Calculated properties

At the RPBE//rev-vdW-DF2 level, the reaction Ru(MeCp)2* + O* → Ru(cyclo[C(CH2)CHCHCHCH])(MeCp)* + OH* on Ru(0001) precovered with 7.5 O per nm² (supercell area of 1.59 nm²) (remark: the clean surface's cell may differ in width) shows a TS energy shift, covered minus clean surface, gas-referenced of 0.24 eV. At the rev-vdW-DF2 level, the reaction Rh(CH2CHCHCH2)(Cp)* + O* → Rh(cyclo[CCHCHCHCH])(CH2CHCHCH2)* + OH* on Rh(211) precovered with 7.9 O per nm² (supercell area of 1.78 nm²) (remark: this method missed its lab check on clean surfaces' barriers; the barrier may be too high, as the path starts above the reactants' lowest state; the surface itself rearranges; the layer rearranges into a higher form than its reference, and a lower one may exist; the clean surface's cell may differ in width; it binds differently on the clean surface) shows a TS energy shift, covered minus clean surface, gas-referenced of 3.04 eV. According to optB88-vdW//rev-vdW-DF2, the reaction MoCp(CO)2(NO)* → MoCp(CO)2* + NO* on Mo(110) precovered with 9.1 CO per nm² (1.75 nm² cell) (remark: the same calculation in rev-vdW-DF2 missed its lab check on clean surfaces' barriers; the barrier may be too high, as the path starts above the reactants' lowest state; the saddle has no imaginary mode on a rigid slab; a lower path, on which other bonds change too, may exist) has a TS energy shift, covered minus clean surface, gas-referenced of 2.30 eV. According to RPBE//rev-vdW-DF2, NH3* dissociation to NH2* and H* on the Ir(111) surface at a Cp precoverage of 1.2 nm⁻² (supercell area of 1.61 nm²) (remark: the clean surface's cell may differ in width) has a TS energy shift, covered minus clean surface, gas-referenced of 0.15 eV. At the RPBE//rev-vdW-DF2 level, the reaction RhCl(CO)2* → RhCl(CO)* + CO* on Si-terminated MnP-type RhSi(011) (axes b < a < c) precovered with 20.2 Rh per nm² (supercell area of 1.58 nm²) (remark: the surface itself rearranges; the clean surface's value is doubtful) shows a TS energy shift, covered minus clean surface, gas-referenced of -1.17 eV. According to r2SCAN+rVV10//rev-vdW-DF2, the reaction CoCl2* → CoCl* + Cl* on Si-terminated CoSi2(111) precovered with 9.0 Cl per nm² (supercell area of 1.12 nm²) (remark: the same calculation in rev-vdW-DF2 missed its lab check on clean surfaces' barriers; the saddle has no imaginary mode on a rigid slab; the surface itself rearranges; the layer rearranges into a higher form than its reference, and a lower one may exist; may include a further rebuilding of the surface; the saddle is mainly another motion than the bond's breaking) has a TS energy shift, covered minus clean surface, gas-referenced of 2.97 eV. At the rev-vdW-DF2 level, H loss from SiH2Cl2* to give SiHCl2* and H* on the Si-terminated (110) facet of Mo3Si already carrying 5.9 I adatoms per nm² (supercell area of 1.35 nm²) (remark: this method missed its lab check on clean surfaces' barriers; it binds differently on the clean surface) shows a TS energy shift, covered minus clean surface, gas-referenced of 2.19 eV. According to optB88-vdW//rev-vdW-DF2, the reaction SiN(CH3)2* → N(CH3)2* + Si* on Ru/Si-terminated CsCl-type RuSi(110) precovered with 6.2 C per nm² (supercell area of 0.97 nm²) (remark: the same calculation in rev-vdW-DF2 missed its lab check on clean surfaces' barriers; the saddle has no imaginary mode on a rigid slab; the surface itself rearranges; the layer rearranges into a higher form than its reference, and a lower one may exist; may include a further rebuilding of the surface; the barrier may be too low, as DFT didn't follow the whole path; the saddle is mainly another motion than the bond's breaking) has a TS energy shift, covered minus clean surface, gas-referenced of 0.47 eV. According to r2SCAN+rVV10//rev-vdW-DF2, SiH3N(CH3)2* → SiH2N(CH3)2* + H*, Co/Si-terminated CoSi(100), 0.6 iPr-dad nm⁻² precoverage (1.56 nm² cell, iPr-dad: 1,4-diisopropyl-1,4-diazabutadiene) (remark: the same calculation in rev-vdW-DF2 missed its lab check on clean surfaces' barriers; the slab's lower magnetic state isn't used; the clean surface's cell may differ in width) has a TS energy shift, covered minus clean surface, gas-referenced of 0.20 eV. According to rev-vdW-DF2, H loss from SiH4* to give SiH3* and H* on the Si-terminated (10-12) facet of TaSi2 already carrying 17.7 Ta adatoms per nm² (supercell area of 1.53 nm²) (remark: this method missed its lab check on clean surfaces' barriers; the layer has a lower arrangement that the search missed; the clean surface's value is doubtful) has a TS energy shift, covered minus clean surface, gas-referenced of -1.92 eV. According to RPBE//rev-vdW-DF2, SiCl4* → SiCl3* + Cl* over Si-terminated tetragonal MoSi2(112) in the presence of 1.8 C6H6 per nm² (supercell area of 1.65 nm²) (remark: the clean surface's cell may differ in width) has a TS energy shift, covered minus clean surface, gas-referenced of 0.02 eV. At the r2SCAN+rVV10//rev-vdW-DF2 level, the reaction Si2Cl6* → 2 SiCl3* on Si-terminated C54-TiSi2(111) precovered with 1.7 C6H6 per nm² (1.82 nm² cell) (remark: the same calculation in rev-vdW-DF2 missed its lab check on clean surfaces' barriers; only an estimate, as no saddle converged; the clean surface's cell may differ in width; the clean surface's value is doubtful) shows a TS energy shift, covered minus clean surface, gas-referenced of -0.62 eV.